Calculated properties

Task: estimate the PET-OMAD-S (machine-learned potential) result for AgLiS (Cmcm) ((010) plane strained biaxially by +1%).
Answer: strain energy per atom 0.529 meV atom⁻¹ and ⟨σ∥⟩ (tension positive) 0.457 GPa

Task: estimate the PET-MAD-S 1.6 (machine-learned potential) result for InAlPAs (P3m1) (+3% uniaxial strain along [11-20]).
Answer: volume 24.6 Å^3/atom